Computed values

crystal  system  functional  remark  Ir 4f7/2 binding energy (referenced to the Fermi level, calibrated to one measured line) [eV]  Ir 4f7/2 CLS relative to the substrate component [eV]  initial-state contribution to the substrate-referenced iridium 4f7/2 binding-energy shift [eV]  final-state term of ΔEB(Ir 4f7/2) relative to the substrate peak [eV]
Ir(111)-(2×2) with 0.25 ML of O in fcc sites  surface Ir atom (bonded to 9 Ir, and to O of the adsorbate; 1.2 Å below the adsorbate-free surface's top heavy atom; one of 2 alike) beside reacted Si(OEt)4 (split into C6H15O3Si (on Ir and O) and C2H5O (on Ir)), at a coverage of 0.98/nm²  r²SCAN ΔSCF on r²SCAN+rVV10 geometries  its lab check passed, but had no case like this; other products may be lower  60.69  -0.11  -0.14  0.03